| Compound | Symmetry | System | Theory | Remark | Result |
|---|---|---|---|---|---|
| trigonal NdSmGeI2 | P3m1 | - | r²SCAN+rVV10 | 4f levels left out | energy cost of exfoliation per unit area (ΔE_exf) 13.3 meV/Å^2; energy cost per atom of exfoliating a layer 43 meV/atom; exfoliation energy relative to a lower-energy bulk stacking 13.7 meV/Å^2; vacuum level shift ΔE_vac across the layer 0.07 eV |
| spinel CdSc2Se4 | - | interstitial scandium (Sc_i), growth conditions giving the lowest defect formation energy | r²SCAN+rVV10 with HSE06 band edges | further charges may be stable | defect formation energy of the +3 charge state for E_F at the valence band edge -1.51 eV; defect formation energy of the +2 charge state for E_F at the valence band edge -0.49 eV; defect formation energy of the +1 charge state for E_F at the valence band edge 0.64 eV; defect formation energy of the 0 charge state for E_F at the valence band edge 1.99 eV |
| orthorhombic V3GeC | Cmcm | strontium dissolved at low concentration | r2SCAN | it replaces Ge; with a chemical potential of -0.7 eV for the replaced atom | solution energy E_sol (elemental solute reference) 4.90 eV |
| monoclinic Bi5O7(NO3) (pentabismuth heptaoxide nitrate) | P2_1/c | self-localized hole | r2SCAN | - | polaron binding energy 0.62 eV; level position above the VBM 1.43 eV; structural distortion energy ΔE_dist 0.81 eV |